Simulation summary

With PBEsol0, we obtain for the Sb_Zn⁰ defect in monoclinic Sr₂ZnNSb [P2₁/m, #11] (30-site supercell) a calculated maximum bandgap in the neighbourhood of the Fermi energy of 1.066 eV, a calculated ε(lowest unoccupied) − ε(highest occupied) of 1.066 eV, a total spin magnetic moment of the cell of 1 μ_B and a maximum local spin moment of 0.163 μ_B.
With r2SCAN meta-GGA, we obtain for a (11-20) slab of hexagonal Hf₂CSb [P6₃/mmc, #194] (6.8 Å thick film) a calculated Eg of 0.0 eV.
Calculations on a (11-20) slab of rhombohedral CdZn₄SeTe₄ [R3m, #160] (8.6 Å thick film) with GGA-PBEsol yield an ionisation energy of 5.3 eV.
With HISS, we obtain for a (100) slab of monoclinic Fe₃Ir₈ [C2/m, #12] (4.1 Å thick film) a DOS within ~0.2 eV of EF of 0.423 states/eV per atom, a spin polarization P close to the Fermi level of -21.16 % and a maximum local spin moment of 3.642 μ_B.